Simulation summary

Formula, Method, Result
Cu(111) bonded to PtSi(210) (MnP structure), r²SCAN+rVV10, work of separation 2.66 J/m²; work of adhesion (at most twice the metal's surface energy) 2.66 J/m²; contact angle 64 degrees; spacing 1.69 Å
HfPd3/ZnSe(001), DFT-r2SCAN, interface energy 1.04 J/m²